Computed values

According to DD-PBE0 on HSE06 geometries, the point defect C_i in m-ZrO2 (charge +3, spin 1/2, about C1 symmetry, nucleus: Zr with 7 O at 2.02 to 2.37 Å, 4.56 Å from the atom with the most spin) (remark: this charge is never the stable one; the isotropic part lacks core polarization) has a b(⁹¹Zr) (axial hf coupling, A∥ = a + 2b) of -0.96 MHz. At the r²SCAN on HSE06 geometries level, interstitial O in HfZrO4 (space group Pc) (polar orthorhombic phase, Hf and Zr in alternate (001) planes, charge +1, spin 1/2, about C1 symmetry, nucleus: Zr with 7 O at 2.03 to 2.28 Å, 4.57 Å from the atom with the most spin) (remark: this charge is never the stable one; the isotropic part lacks core polarization; in a test radical the isotropic part was over 25% off the all-electron value) shows a b(⁹¹Zr) (axial hf coupling, A∥ = a + 2b) of -0.92 MHz.